{"compound": "amorphous Si3N4 with 4.3 NH2 and 4.3 NH per nm²", "system": "(benzene)(1,3-cyclohexadiene)ruthenium adsorbed on a full inhibitor layer of acetylacetone (enol) (bound by Hacac + NH2* → C5H7O2* + NH3; 3.4 per nm²), less one molecule per cell,, 1.16 nm² cell", "method": "transition-state theory on rev-vdW-DF2//r2SCAN+rVV10", "remark": "not checked against measurements; one patch of a glass that a learned potential made; the slab has a lower form; with estimated vibrations", "150 °C rate constant for desorption as the intact molecule, as log10(k/s⁻¹)": 12.7}
{"compound": "Si(110) covered by a monolayer of hydrogen (one atom bound to each uppermost Si)", "system": "AsH3 adsorbed, supercell area of 1.25 nm²", "method": "transition-state theory on ωB97M-V//r2SCAN+rVV10", "remark": "not checked against measurements", "150 °C rate constant for desorption as the intact molecule, as log10(k/s⁻¹)": 12.9}
{"compound": "native oxide of Co metal (wurtzite CoO(0001) model, 5.7 bridging OH groups per nm²)", "system": "inhibitor layer of pyridine (bound by pyridine → pyridine*), 1.40 nm² supercell, coverage of 0.7 molecules/nm²", "method": "transition-state theory on optB88-vdW//r2SCAN+rVV10", "remark": "r2SCAN+rVV10 missed its lab check on layers' densities and losses; this layer may not form; this method nearly closes the oxide's gap", "150 °C rate constant for desorption as the intact molecule, as log10(k/s⁻¹)": 4.7, "250 °C rate constant for desorption as the intact molecule, as log10(k/s⁻¹)": 7.0, "350 °C rate constant for desorption as the intact molecule, as log10(k/s⁻¹)": 8.6, "450 °C rate constant for desorption as the intact molecule, as log10(k/s⁻¹)": 9.7}
{"compound": "amorphous SiO₂ with 4.1 OH/nm²", "system": "tricarbonyl(trimethylenemethane)ruthenium adsorbed on a full inhibitor layer of (dimethylamino)trimethylsilane (bound by SiMe3(NMe2) + H* → SiC3H9* + C2H7N; 2.8 per nm²), supercell area of 1.45 nm²", "method": "transition-state theory on r2SCAN+rVV10", "remark": "not checked against measurements; one patch of a glass that a learned potential made; the slab has a lower form; with estimated vibrations", "150 °C rate constant for desorption as the intact molecule, as log10(k/s⁻¹)": 12.6}
{"compound": "bare copper(111)", "system": "HfCl4 adsorbed on a full inhibitor layer of butylphosphonic acid (bound by BuPO3H2 → PC4H10O3* + ½ H2; 5.4 per nm²), less one molecule per cell,, supercell area of 1.48 nm²", "method": "transition-state theory on optB88-vdW//r2SCAN+rVV10", "remark": "not checked against measurements; the adsorbed precursor has a lower state, perhaps behind a barrier; the reference layer relaxed to a lower form; with estimated vibrations", "150 °C rate constant for desorption as the intact molecule, as log10(k/s⁻¹)": 12.9}
{"compound": "bare tungsten(110)", "system": "trichloro(cyclopentadienyl)hafnium adsorbed on a full inhibitor layer of acetic acid (bound by AcOH → C2H3O2* + ½ H2; 7.4 per nm²), supercell area of 1.48 nm²", "method": "transition-state theory on optB88-vdW//r2SCAN+rVV10", "remark": "not checked against measurements; with estimated vibrations", "150 °C rate constant for desorption as the intact molecule, as log10(k/s⁻¹)": 10.8, "250 °C rate constant for desorption as the intact molecule, as log10(k/s⁻¹)": 12.2, "350 °C rate constant for desorption as the intact molecule, as log10(k/s⁻¹)": 13.1}
{"compound": "bare Ru(0001)", "system": "tetrakis(dimethylamido)titanium adsorbed on a full inhibitor layer of butanethiol (bound by BuSH → C4H9S* + ½ H2; 5.7 per nm²), less one molecule per cell,, 1.57 nm² cell", "method": "transition-state theory on r2SCAN+rVV10", "remark": "not checked against measurements; with estimated vibrations", "150 °C rate constant for desorption as the intact molecule, as log10(k/s⁻¹)": 12.6}
{"compound": "amorphous HfO₂ with 6.7 OH/nm²", "system": "tetrakis(dimethylamido)hafnium adsorbed on a full inhibitor layer of hexanethiol (bound by HexSH + OH* → C6H13S* + H2O; 4.2 per nm²), less one molecule per cell,, supercell area of 1.19 nm²", "method": "transition-state theory on rev-vdW-DF2//r2SCAN+rVV10", "remark": "not checked against measurements; one patch of a glass that a learned potential made; the reference layer relaxed to a lower form; with estimated vibrations", "150 °C rate constant for desorption as the intact molecule, as log10(k/s⁻¹)": 12.2}
{"compound": "clean (100)-oriented TiN surface", "system": "tricarbonyl(2,3-dimethylbutadiene)ruthenium adsorbed on a full inhibitor layer of butanal (bound by butanal → C4H7O* + ½ H2; 5.6 per nm²), less one molecule per cell,, supercell area of 1.78 nm²", "method": "transition-state theory on optB88-vdW//r2SCAN+rVV10", "remark": "not checked against measurements; its electronic state is in doubt; with estimated vibrations", "150 °C rate constant for desorption as the intact molecule, as log10(k/s⁻¹)": 10.2, "250 °C rate constant for desorption as the intact molecule, as log10(k/s⁻¹)": 11.8, "350 °C rate constant for desorption as the intact molecule, as log10(k/s⁻¹)": 12.8}
{"compound": "amorphous Al2O3 with 7.2 F per nm²", "system": "full inhibitor layer of (dimethylamino)trimethylsilane (bound by SiMe3(NMe2) → SiMe3(NMe2)*), 1.11 nm² cell, 0.9 molecules per nm²", "method": "transition-state theory on optB88-vdW//r2SCAN+rVV10", "remark": "r2SCAN+rVV10 missed its lab check on layers' densities and losses; one more molecule would fit; one patch of a glass that a learned potential made; the slab has a lower form", "150 °C rate constant for desorption as the intact molecule, as log10(k/s⁻¹)": -2.5, "250 °C rate constant for desorption as the intact molecule, as log10(k/s⁻¹)": 1.8, "350 °C rate constant for desorption as the intact molecule, as log10(k/s⁻¹)": 4.7, "450 °C rate constant for desorption as the intact molecule, as log10(k/s⁻¹)": 6.7}
{"compound": "bare TiSi₂(001) in the C54 phase", "system": "tetrakis(dimethylamido)hafnium adsorbed on a full inhibitor layer of (dimethylamino)trimethylsilane (bound by SiMe3(NMe2) → SiC3H9* + C2H6N*; 1.3 per nm²), supercell area of 1.57 nm²", "method": "transition-state theory on optB88-vdW//r2SCAN+rVV10", "remark": "not checked against measurements; the slab has a lower form; with estimated vibrations", "150 °C rate constant for desorption as the intact molecule, as log10(k/s⁻¹)": 9.5, "250 °C rate constant for desorption as the intact molecule, as log10(k/s⁻¹)": 11.4, "350 °C rate constant for desorption as the intact molecule, as log10(k/s⁻¹)": 12.6}
{"compound": "bare Co(0001)", "system": "HfCl4 adsorbed on a full inhibitor layer of butanal (bound by butanal → C4H7O* + ½ H2; 6.1 per nm²), 1.47 nm² cell", "method": "transition-state theory on optB88-vdW//r2SCAN+rVV10", "remark": "not checked against measurements; with estimated vibrations", "150 °C rate constant for desorption as the intact molecule, as log10(k/s⁻¹)": 12.2}